Computed values

compound  space group  system  theory  remark  ΔEf [eV]
Sr2Pt3InGe4  P-4m2  neutral Sr vacancy, 30-atom cell, from the pure elements  r²SCAN  -  3.82
monoclinic Ge4O9Sn  C2  point defect Ge_i^{0}, 28-atom cell, from the pure elements  SCAN+rVV10  doubtful: it includes the strain energy of another functional's geometry  1.44